First-principles data

Be₃As₂ in No. 137, temperature: 900, bands: hse06, carriers: holes, doping: 19 | AMSET without the carriers' screening of phonons (r2SCAN's bands fitted to HSE06's, with spin-orbit coupling) | AMSET-calculated hole mobility μh at 900 K: 45 cm²/Vs | hole drift mobility along the second-best axis at T = 900 K from AMSET: 45 cm²/Vs | relative contribution of polar optical phonons to hole scattering in the pure crystal at 900 K: 94 % | 1/τ_POP (holes, pure crystal, 900 K): 95.4 per ps | hole drift mobility μ computed using AMSET at a carrier density of 10¹⁹ cm⁻³ and 900 K: 39 cm²/Vs | hole conductivity σp from AMSET (10¹⁹ holes/cm³, 900 K): 62 S/cm
LiZr3Co3SnBi2 in P3m1, temperature: 900, bands: hse06, carriers: holes, doping: 19 | AMSET without the carriers' screening of phonons (r2SCAN's bands fitted to HSE06's, with spin-orbit coupling) | AMSET-calculated hole mobility μh at 900 K: 8 cm²/Vs | hole drift mobility along the second-best axis at T = 900 K from AMSET: 11 cm²/Vs | relative contribution of polar optical phonons to hole scattering in the pure crystal at 900 K: 92 % | 1/τ_POP (holes, pure crystal, 900 K): 129.2 per ps | hole drift mobility μ computed using AMSET at a carrier density of 10¹⁹ cm⁻³ and 900 K: 7 cm²/Vs | hole conductivity σp from AMSET (10¹⁹ holes/cm³, 900 K): 12 S/cm
antiperovskite Ca3BiN in Pm-3m | AMSET without the carriers' screening of phonons (r2SCAN's bands fitted to HSE06's, with spin-orbit coupling) | AMSET-calculated hole mobility μh at 900 K: 54 cm²/Vs | peak thermoelectric power factor (PF) for holes calculated with AMSET at 900 K: 7.6 μW/(cm K²) | AMSET-predicted Seebeck coefficient α at nh = 10¹⁹ cm⁻³ and T = 900 K: 266 μV K⁻¹ | dimensionless figure of merit at 900 K, optimized over hole concentration, for an assumed phonon thermal conductivity: 0.50 | hole drift mobility along the second-best axis at T = 900 K from AMSET: 54 cm²/Vs | 1/τ_POP (holes, pure crystal, 900 K): 148.1 per ps
Sn₃O₄ in No. 135, temperature: 900, bands: hse06, carriers: holes, doping: 19 | AMSET without the carriers' screening of phonons (r2SCAN's bands fitted to HSE06's, with spin-orbit coupling) | AMSET-calculated hole mobility μh at 900 K: 1 cm²/Vs | hole drift mobility along the second-best axis at T = 900 K from AMSET: 1 cm²/Vs | relative contribution of polar optical phonons to hole scattering in the pure crystal at 900 K: 91 % | 1/τ_POP (holes, pure crystal, 900 K): 612.1 per ps | hole drift mobility μ computed using AMSET at a carrier density of 10¹⁹ cm⁻³ and 900 K: 1 cm²/Vs | hole conductivity σp from AMSET (10¹⁹ holes/cm³, 900 K): 2 S/cm